DFT results

Calculations on Hf4InN2S (space group #187) with r²SCAN yield a mean Bader basin volume V_Bader of In of 26.3 Å³, a mean Bader basin volume V_Bader of Hf of 13.5 Å³, a mean Bader basin volume V_Bader of N of 12.2 Å³ and a mean Bader basin volume V_Bader of S of 19.5 Å³.
With r²SCAN, we obtain for Ni2SnY2 (space group #71) a mean Bader basin volume V_Bader of Y of 16.1 Å³, a mean Bader basin volume V_Bader of Ni of 19.5 Å³ and a mean Bader basin volume V_Bader of Sn of 28.0 Å³.